Calculated properties

compound, symmetry, case, theory, remark, result
"chlorinated monoclinic HfO2(-111), with 9.2 Cl per nm²", -, "reaction Hf* + 4 Cl* + 4 H2O(g) → Hf vacancy + Hf(OH)4(g) + 4 HCl(g) at a top Hf atom (originally bonded to 4 O and 3 Cl), 1.31 nm² cell", RPBE//r²SCAN+rVV10, r2SCAN+rVV10 missed its lab check on which materials etch; includes the strain of a crowded layer; may include a rearrangement of the surface, "overall reaction energy, normalized per atom removed -0.95 eV"
gaseous SnFCl, -, name: chlorofluorotin, binary-encounter-Bethe (BEB) theory on G0W0 levels//ωB97X-D3(BJ), not checked against measurements, total electron ionization cross section at 100 eV 8.09 Å²; total electron ionization cross section at 200 eV 6.40 Å²; total electron ionization cross section at 500 eV 3.76 Å²; total electron ionization cross section at 1000 eV 2.28 Å²
Bi3SbTe6, R-3m, "interstitial W, an ordered alloy", DD-RSH-CAM, a lower state may be missing; this method missed its lab check, upper limit of the stable charge-state range 3 e; lowest stable defect charge state 0.00 e
H-terminated Si(110) (one H per surface Si) after addition of 3.2 HCl per nm², -, "recoil ejection of H from the surface, H knocked outward at 0° to the surface normal, starting 0.97 Å below the highest atom, 1 H-Si bond to the substrate, 1.25 nm² supercell at 0 K", RPBE on r²SCAN geometries, the same calculation in r2SCAN missed its lab check on differences between elements' cohesive energies, energy to remove a neutral H atom to infinity without relaxation 3.55 eV
gaseous GeH3(NiPr2), -, name: (diisopropylamino)germane, binary-encounter-Bethe (BEB) theory on G0W0 levels//ωB97X-D3(BJ), not checked against measurements, "k_iz (Maxwellian, T_e = 2 eV) 6.4e-16 m³/s; k_iz (Maxwellian, T_e = 3 eV) 5e-15 m³/s; k_iz (Maxwellian, T_e = 5 eV) 3.3e-14 m³/s; k_iz (Maxwellian, T_e = 10 eV) 1.7e-13 m³/s"
a-InGaZnO₄ (6.9 OH/nm²), -, "band of the O-H stretch of OH bonded to Ga and Si (one mode per cell) at the reacting site after the step O-SiH2(NHtBu)* + H2O → O-SiH2(OH)* + tBuNH2 (earlier: SiH2(NHtBu)2 binds at O-H and loses NHtBu as tBuNH2), simulation cell of 1.2 nm²", rev-vdW-DF2, "one small patch, and a learned potential made the glass; the product may have lower forms", average length of the bonds undergoing the stretching vibration 0.979 angstrom
(2×1)-reconstructed Si₀.₅Ge₀.₅(100) surface with each dimer atom terminated by one hydrogen atom, -, "etch step (*Ge)(*Si)(*SiH)GeH + H2O(g) → (*Ge)(*Si)GeH(OH) + *SiH2 (H2O breaking the Ge-Si dimer bond), Ge site, starting neighbours H 1.54 Å, Si 2.40 Å, Si 2.46 Å, Ge 2.44 Å, the 2.46 Å bond breaks, 1.22 nm² surface cell", HSE06-D3(BJ)//r²SCAN+rVV10, "its k-points omit Γ, so the gap may be too wide; one random arrangement of the alloy", "calculated gap between the highest occupied and lowest unoccupied levels of the thin slab before reaction, including surface states 2.07 eV; position of the slab's highest filled level prior to reaction, with the vacuum level set to zero -5.26 eV; vacuum-referenced lowest unoccupied eigenvalue of the slab prior to the step -3.19 eV; calculated thin-slab band gap including surface states at the transition state 2.00 eV; calculated E_g of the thin slab with adsorbed products, surface states included 2.14 eV"
4H-SiC, P6₃mc, "Sc substitutional on Si paired with a F interstitial, 4H, q = -2, Cs symmetry", HSE06 at r²SCAN's lattice, -, mean separation of the defect's fluorine atom from 2 neighbouring silicon atoms 1.901 angstrom